First-principles data

Q: What does r²SCAN give for Na2 O7 Sb4 (No. 15)?
A: The DOS effective mass md* of the conduction band is 1.8 m0, the electron effective density of states (Nc) at 300 K is 5.9e+19 cm^-3, the gap to the next-higher conduction band is 0.00 eV, the effective mass (holes) is 2.1 m0, the hole density-of-states effective mass is 2.7 m0 and the valence-band effective DOS at 300 K is 1.1e+20 cm^-3.

Task: estimate the r²SCAN result for Cr2 Na1 O8 Pa1 (No. 119).
Answer: DOS effective mass md* of the conduction band 17 m0, electron effective density of states (Nc) at 300 K 1.7e+21 cm^-3, energy difference from the first conduction band to the next with the same spin 0.00 eV, effective mass (holes) 16 m0, hole density-of-states effective mass 13 m0 and valence-band effective DOS at 300 K 1.2e+21 cm^-3

Task: estimate the r2SCAN+U result for Cl2 F4 Mo1 Tl2 (No. 12).
Answer: DOS effective mass md* of the conduction band 13 m0, electron effective density of states (Nc) at 300 K 1.2e+21 cm^-3, energy difference from the first conduction band to the next with the same spin 1.00 eV, effective mass (holes) 3.0 m0, hole density-of-states effective mass 5.6 m0 and valence-band effective DOS at 300 K 3.3e+20 cm^-3

Q: What does r²SCAN give for Pr1 S3 Sc1 (No. 62)?
A: The DOS effective mass md* of the conduction band is 1.7 m0, the electron effective density of states (Nc) at 300 K is 5.6e+19 cm^-3, the gap to the next-higher conduction band is 0.00 eV, the effective mass (holes) is 0.69 m0, the hole density-of-states effective mass is 0.83 m0 and the valence-band effective DOS at 300 K is 1.9e+19 cm^-3.

Q: What does r²SCAN give for LiSbSeS (Cc)?
A: The DOS effective mass md* of the conduction band is 0.56 m0, the electron effective density of states (Nc) at 300 K is 1e+19 cm^-3, the gap to the next-higher conduction band is 0.23 eV, the effective mass (holes) is 0.15 m0, the hole density-of-states effective mass is 0.71 m0 and the valence-band effective DOS at 300 K is 1.5e+19 cm^-3.

Task: estimate the r2SCAN+rVV10 result for In2SnTe4 (P-42m).
Answer: DOS effective mass md* of the conduction band 0.63 m0, electron effective density of states (Nc) at 300 K 1.2e+19 cm^-3, gap to the next-higher conduction band 0.00 eV, effective mass (holes) 0.55 m0, hole density-of-states effective mass 1.9 m0 and valence-band effective DOS at 300 K 6.5e+19 cm^-3

Q: What does r2SCAN+U give for B2 Mg1 Mn1 O5 (No. 2)?
A: The DOS effective mass md* of the conduction band is 0.50 m0, the electron effective density of states (Nc) at 300 K is 8.8e+18 cm^-3, the energy difference from the first conduction band to the next with the same spin is 0.90 eV, the effective mass (holes) is 5.8 m0, the hole density-of-states effective mass is 12 m0 and the valence-band effective DOS at 300 K is 9.8e+20 cm^-3.

Task: estimate the r²SCAN result for MgAlCrS4 (Imma).
Answer: DOS effective mass md* of the conduction band 1.4 m0, electron effective density of states (Nc) at 300 K 4.3e+19 cm^-3, energy difference from the first conduction band to the next with the same spin 0.00 eV, effective mass (holes) 2.9 m0, hole density-of-states effective mass 3.3 m0 and valence-band effective DOS at 300 K 1.5e+20 cm^-3

Task: estimate the r2SCAN+rVV10 result for As2 Br9 Fr3 (No. 164).
Answer: DOS effective mass md* of the conduction band 0.44 m0, electron effective density of states (Nc) at 300 K 7.4e+18 cm^-3, gap to the next-higher conduction band 0.58 eV, effective mass (holes) 1.2 m0, hole density-of-states effective mass 2.6 m0 and valence-band effective DOS at 300 K 1.1e+20 cm^-3

Task: estimate the r2SCAN+rVV10 result for SiC3H9Cl (No. 11).
Answer: DOS effective mass md* of the conduction band 0.54 m0, electron effective density of states (Nc) at 300 K 9.9e+18 cm^-3, gap to the next-higher conduction band 0.79 eV, effective mass (holes) 4.7 m0, hole density-of-states effective mass 8.5 m0 and valence-band effective DOS at 300 K 6.2e+20 cm^-3

Task: estimate the r2SCAN+rVV10 result for Au1 Cs3 K2 Sb2 (No. 166).
Answer: DOS effective mass md* of the conduction band 0.89 m0, electron effective density of states (Nc) at 300 K 2.1e+19 cm^-3, gap to the next-higher conduction band 0.00 eV, effective mass (holes) 1.4 m0, hole density-of-states effective mass 4.0 m0 and valence-band effective DOS at 300 K 2e+20 cm^-3

Task: estimate the r2SCAN+rVV10 result for C18H14ClNO4 (No. 2).
Answer: DOS effective mass md* of the conduction band 17 m0, electron effective density of states (Nc) at 300 K 1.8e+21 cm^-3, gap to the next-higher conduction band 0.03 eV, effective mass (holes) 3.1 m0, hole density-of-states effective mass 7.1 m0 and valence-band effective DOS at 300 K 4.7e+20 cm^-3

Task: estimate the r²SCAN result for La5 Li1 N10 O1 Si4 (No. 1).
Answer: DOS effective mass md* of the conduction band 2.8 m0, electron effective density of states (Nc) at 300 K 1.2e+20 cm^-3, gap to the next-higher conduction band 0.39 eV, effective mass (holes) 2.1 m0, hole density-of-states effective mass 3.7 m0 and valence-band effective DOS at 300 K 1.8e+20 cm^-3

Q: What does r2SCAN+rVV10 give for Br1 Ca4 P1 Se2 (No. 10)?
A: The DOS effective mass md* of the conduction band is 0.54 m0, the electron effective density of states (Nc) at 300 K is 9.9e+18 cm^-3, the gap to the next-higher conduction band is 1.15 eV, the effective mass (holes) is 0.63 m0, the hole density-of-states effective mass is 0.92 m0 and the valence-band effective DOS at 300 K is 2.2e+19 cm^-3.

Task: estimate the r2SCAN+rVV10 result for RbK2Na3Br6 (C2/m).
Answer: DOS effective mass md* of the conduction band 0.36 m0, electron effective density of states (Nc) at 300 K 5.3e+18 cm^-3, gap to the next-higher conduction band 1.45 eV, effective mass (holes) 3.4 m0, hole density-of-states effective mass 4.8 m0 and valence-band effective DOS at 300 K 2.6e+20 cm^-3

Task: estimate the r2SCAN+U result for Fe1 Mo1 O6 Sb1 (No. 102).
Answer: DOS effective mass md* of the conduction band 15 m0, electron effective density of states (Nc) at 300 K 1.5e+21 cm^-3, energy difference from the first conduction band to the next with the same spin 0.00 eV, effective mass (holes) 22 m0, hole density-of-states effective mass 22 m0 and valence-band effective DOS at 300 K 2.5e+21 cm^-3

Q: What does r2SCAN+rVV10 give for C24H10Cr2F4O10P2 (No. 2)?
A: The DOS effective mass md* of the conduction band is 8.2 m0, the electron effective density of states (Nc) at 300 K is 5.9e+20 cm^-3, the gap to the next-higher conduction band is 0.20 eV, the effective mass (holes) is 26 m0, the hole density-of-states effective mass is 13 m0 and the valence-band effective DOS at 300 K is 1.2e+21 cm^-3.

Task: estimate the r2SCAN+rVV10 result for HgCd3Cl8 (R-3m).
Answer: DOS effective mass md* of the conduction band 0.48 m0, electron effective density of states (Nc) at 300 K 8.5e+18 cm^-3, gap to the next-higher conduction band 1.20 eV, effective mass (holes) 2.1 m0, hole density-of-states effective mass 5.0 m0 and valence-band effective DOS at 300 K 2.8e+20 cm^-3

Q: What does r2SCAN+U+rVV10 give for Cl8 K2 Mn3 (No. 166)?
A: The DOS effective mass md* of the conduction band is 4.8 m0, the electron effective density of states (Nc) at 300 K is 2.6e+20 cm^-3, the energy difference from the first conduction band to the next with the same spin is 0.00 eV, the energy of the opposite-spin conduction band minimum above the CBM is 0.03 eV, the effective mass (holes) is 3.5 m0 and the hole density-of-states effective mass is 2.5 m0.

Q: What does r2SCAN+rVV10 give for C3H10Cl5Hg2N (No. 2)?
A: The DOS effective mass md* of the conduction band is 0.86 m0, the electron effective density of states (Nc) at 300 K is 2e+19 cm^-3, the gap to the next-higher conduction band is 0.50 eV, the effective mass (holes) is 6.1 m0, the hole density-of-states effective mass is 6.7 m0 and the valence-band effective DOS at 300 K is 4.4e+20 cm^-3.

Q: What does r2SCAN+rVV10 give for Ba2 Ca1 Sr3 Te6 (No. 12)?
A: The DOS effective mass md* of the conduction band is 0.74 m0, the electron effective density of states (Nc) at 300 K is 1.6e+19 cm^-3, the gap to the next-higher conduction band is 0.46 eV, the effective mass (holes) is 0.68 m0, the hole density-of-states effective mass is 1.1 m0 and the valence-band effective DOS at 300 K is 2.9e+19 cm^-3.

Q: What does r2SCAN+rVV10 give for C13H19ClO4 (No. 4)?
A: The DOS effective mass md* of the conduction band is 4.4 m0, the electron effective density of states (Nc) at 300 K is 2.3e+20 cm^-3, the gap to the next-higher conduction band is 0.16 eV, the effective mass (holes) is 13 m0, the hole density-of-states effective mass is 11 m0 and the valence-band effective DOS at 300 K is 9.1e+20 cm^-3.

Task: estimate the r2SCAN+rVV10 result for C12H12BrNO5 (No. 4).
Answer: DOS effective mass md* of the conduction band 10 m0, electron effective density of states (Nc) at 300 K 7.9e+20 cm^-3, gap to the next-higher conduction band 0.00 eV, effective mass (holes) 9.1 m0, hole density-of-states effective mass 10 m0 and valence-band effective DOS at 300 K 8.3e+20 cm^-3

Q: What does r2SCAN+U+rVV10 give for Bi1 Cl6 Ni1 Tl1 (No. 149)?
A: The DOS effective mass md* of the conduction band is 9.8 m0, the electron effective density of states (Nc) at 300 K is 7.7e+20 cm^-3, the energy difference from the first conduction band to the next with the same spin is 0.00 eV, the effective mass (holes) is 2.5 m0, the hole density-of-states effective mass is 2.4 m0 and the valence-band effective DOS at 300 K is 9.5e+19 cm^-3.